DFT results

delta-TiN | r2SCAN meta-GGA | ω_p,min over all directions 7.86 eV | highest Drude plasma frequency along any direction 7.86 eV | Fermi velocity (RMS average) 7.40 10⁵ m/s | ρ_0λ 6.0 10⁻¹⁶ Ω m² | product of bulk resistivity and mean free path along the most favourable axis 6.0 10⁻¹⁶ Ω m² | product of bulk resistivity and mean free path along the least favourable axis 6.0 10⁻¹⁶ Ω m²
cubic Ru3Ir5P4 (P-43m) | r2SCAN meta-GGA | ω_p,min over all directions 6.98 eV | highest Drude plasma frequency along any direction 6.98 eV | Fermi velocity (RMS average) 6.10 10⁵ m/s | ρ_0λ 7.1 10⁻¹⁶ Ω m² | product of bulk resistivity and mean free path along the most favourable axis 7.1 10⁻¹⁶ Ω m² | product of bulk resistivity and mean free path along the least favourable axis 7.1 10⁻¹⁶ Ω m²